1. tetragonal BaGaSbF in P4/nmm, no. 129, (100)-oriented surface, film thickness 9.6 Å: DFT (r2SCAN) γ_surf 0.35 J/m^2
2. tetragonal Hf₂FePtSb₂ in I-42d, no. 122, (110)-oriented surface, film thickness 4.4 Å: LDA+U (remark: doubtful: it includes the strain energy of another functional's geometry) γ_surf 1.83 J/m^2